First-principles data

Formula & Case & Method & Remark & Site-to-site standard deviation of the initial-state gallium 1s core-level shift [eV] & Most negative Ga 1s core-level binding-energy shift from the average (initial-state approximation) [eV] & max. initial-state Ga 1s BE shift (vs. the mean of these Ga atoms) [eV] \\
\hline
non-crystalline In–Ga–Zn oxide with [In]:[Ga]:[Zn] = 1:2:1 & 36 Ga atoms, sample 6, generated by quenching, no defect introduced & r²SCAN & not checked against measurements; a learned potential made the glass & 0.24 & -0.50 & 0.61 \\